First-principles data

wurtzite aluminum nitride, vanadium replacing aluminum, charge 0, spin 1, about C3v symmetry, nucleus: Al with 4 N at 1.88 to 1.90 Å, 3.05 Å from the atom with the most spin, mean of 3 alike by PBEsol on HSE06 geometries => aluminum-27 nuclear quadrupole coupling eQV_zz/h 1.81 MHz, spin density integrated over the atom's Voronoi cell 0.006 electrons
α-Al2O3 (R-3c), C on Al's site next to F on O's site, charge +3, spin 1/2, about C1 symmetry, nucleus: Al with 5 O at 1.81 to 2.00 Å, 2.0 Å from the atom with the most spin by DFT-HSE06 => aluminum-27 nuclear quadrupole coupling eQV_zz/h 8.26 MHz, nuclear quadrupole coupling asymmetry η 0.55, spin density integrated over the atom's Voronoi cell -0.006 electrons, net s-electron spin within the atom's projector augmented-wave sphere -0.001 electrons, Np↑ − Np↓ in the atom's PAW sphere -0.003 electrons, d-orbital spin population in the atom's PAW sphere -0.001 electrons